Computed values

With r2SCAN+U, we obtain for Ag2CuRuO4 (space group P2/m, no. 10) a maximum atomic magnetic moment μ_max of 1.12 μ_B, a magnetization of 0.00 T and an energy gain of the FM state over the most stable alternative spin configuration of -55 meV per magnetic atom.
With r2SCAN+rVV10, we obtain for breyite (CaSiO3) (space group P-1) a formation energy of -3.3 eV per atom. In experiments on it, the formation enthalpy is -1631.5 kJ/mol, or -3.3819 eV/atom (wollastonite, 298 K, assessed for consistency with phase equilibria).
Calculations on Y2Mo3Si4 (space group P2_1/c, no. 14) with r2SCAN, for the best-conducting or the mean polarisation yield a lowest plasmon energy (best-conducting or mean polarization) of 18.53 eV.
With HSE06 with spin-orbit coupling where it matters, averaged at 300 K, over all directions, we obtain for Ga2AlTe3 (space group C2/m, no. 12) a HSE06 mean hole effective mass m_h* of 0.76 m₀.